Calculated properties

Crystal; Case; Theory; Remark; Result
amorphous In-Ga oxide (In:Ga = 1:2); "Ga atom (with a share of the trapped electrons; neighbours O at 1.90, 1.93 and 1.94 Å; nearest metal Ga at 2.62 Å; 1.71 Å from the defect) at an O vacancy with one H 2.3 Å away (charge -1; as H on metal; the missing O was bonded to 1 In and 3 Ga; the metals nearest to the vacant site are Ga at 1.6 Å, Ga at 1.7 Å, Ga at 2.3 Å, In at 2.7 Å and Ga at 3.3 Å)"; HSE06 on r2SCAN geometries; "such values missed their lab check; a learned potential made the glass; metals trap two of the electrons, and in HSE06 such forms are almost never as stable as charge +1; the sign means little, as η is near 1"; "gallium-71 quadrupolar coupling C_Q 18.3 MHz; electric-field-gradient (EFG) asymmetry η 0.97"
amorphous Ga-Zn oxide (Ga:Zn = 2:1); "Ga atom (bonded to 5 O; 3.31 Å from the defect) at an O vacancy holding one H (charge -1; as H on metal; the missing O was bonded to 2 Ga and 1 Zn; nearest metals Ga at 1.4 Å, Zn at 1.8 Å, Ga at 2.2 Å, Ga at 3.1 Å and Ga at 3.2 Å)"; DFT-r2SCAN; "such values missed their lab check; a learned potential made the glass; metals trap two of the electrons"; "gallium-71 quadrupolar coupling C_Q -15.9 MHz; electric-field-gradient (EFG) asymmetry η 0.54"
amorphous In-Ga oxide (In:Ga = 1:5); "Ga atom (bonded to 4 O; 2.67 Å from the defect) at an O vacancy holding one H (charge -1; as H on metal; the missing O was bonded to 1 In and 2 Ga; nearest metals Ga at 1.6 Å, Ga at 2.0 Å, In at 2.2 Å, Ga at 3.3 Å and Ga at 3.3 Å)"; LAK on r2SCAN geometries; "such values missed their lab check; a learned potential made the glass; metals trap two of the electrons, and in HSE06 such forms are almost never as stable as charge +1"; gallium-71 quadrupolar coupling C_Q -13.3 MHz
a-GaZnO (Ga:Zn = 5:1); Ga atom (bonded to 4 O at 1.80 to 1.89 Å) (the higher in coupling of 2 such), quenched structure 4, no defects; DFT-r2SCAN; "such values missed their lab check; a learned potential made the glass"; "gallium-71 quadrupolar coupling C_Q 17.0 MHz; electric-field-gradient (EFG) asymmetry η 0.40"
amorphous Ga-Zn oxide (Ga:Zn = 1:1); "Ga atom (bonded to 4 O; 2.69 Å from the defect) at interstitial H (charge -1; as H on metal; nearest metals Zn at 1.6 Å, Zn at 1.6 Å, Ga at 2.7 Å, Ga at 3.0 Å and Ga at 3.4 Å)"; LAK on r2SCAN geometries; "such values missed their lab check; a learned potential made the glass; usually not the lowest form at this charge; includes a lasting rearrangement of the glass"; gallium-71 quadrupolar coupling C_Q 13.2 MHz
amorphous In-Ga-Zn oxide (In:Ga:Zn = 2:3:1); "Ga atom (bonded to 5 O; 3.74 Å from the defect) at an O vacancy with one H 2.1 Å away (charge -1; as H on metal; the missing O was bonded to 1 In and 2 Ga; the metals nearest to the vacant site are Ga at 1.6 Å, Ga at 1.6 Å, In at 2.3 Å, Ga at 3.5 Å and Ga at 3.8 Å)"; DFT-r2SCAN; "such values missed their lab check; a learned potential made the glass; metals trap two of the electrons, and in HSE06 such forms are almost never as stable as charge +1"; "gallium-71 quadrupolar coupling C_Q -10.5 MHz; electric-field-gradient (EFG) asymmetry η 0.11"
amorphous InGaZnO_x (In/Ga/Zn molar ratio 3/2/1); "Ga atom (with a share of the trapped electrons; neighbours O at 1.89, 1.91 and 1.91 Å; nearest metal In at 2.68 Å; 1.81 Å from the defect) at an O vacancy holding one H (charge -1; as H on metal; the missing O was bonded to 1 In, 2 Ga and 1 Zn; nearest metals Ga at 1.8 Å, In at 1.9 Å, Ga at 2.3 Å, Zn at 2.3 Å and Ga at 3.5 Å)"; HSE06 on r2SCAN geometries; "such values missed their lab check; a learned potential made the glass; metals trap two of the electrons, and in HSE06 such forms are almost never as stable as charge +1"; "gallium-71 quadrupolar coupling C_Q -17.5 MHz; electric-field-gradient (EFG) asymmetry η 0.44"
amorphous In-Ga-Zn oxide (In:Ga:Zn = 1:4:1); "Ga atom (bonded to 5 O; 3.13 Å from the defect) at an O vacancy (charge +2; the missing O was bonded to 1 In, 1 Ga and 1 Zn; nearest metals Ga at 2.0 Å, Zn at 2.3 Å, In at 2.8 Å, Ga at 3.1 Å and Zn at 3.1 Å)"; LAK on r2SCAN geometries; "such values missed their lab check; a learned potential made the glass; includes a lasting rearrangement of the glass"; gallium-71 quadrupolar coupling C_Q 16.4 MHz